Calculated properties

monoclinic HfO2 (P21/c), (001) surface, 13.2 Å film; PBE; surface energy: 1.38 J/m2
CoPt2NiSi2 (R3m), (11-20) surface, 7.7 Å film; PBE; surface energy: 1.84 J/m2